HSE06 run on TiCu2Al (Fm-3m), -2.4% biaxial strain in the (111) plane finished: electronic DOS in a window of about ±0.2 eV centered on the Fermi energy = 0.317 states/eV per atom, mean Fermi speed = 6.741 10⁵ m/s
rev-vdW-DF2 run on CrSbS4, nanosheet (remark: not the ground state) finished: work function Φ = 6.23 eV
PET-OMat-S (machine-learned potential) run on RuIrNi2Al4 (Pmm2), biaxially strained by +0.75% in the (001) plane finished: E(ε) − E(0) = 1.534 meV atom⁻¹, mean in-plane stress (negative in compression) = 2.507 GPa
MACE-MPA-0 (machine-learned potential) run on Au4Ag4Si (I4/mmm) (remark: doubtful: it relaxed to a cell whose proportions differ from the given one's by over 8%) finished: ΔEf = 0.02 eV/atom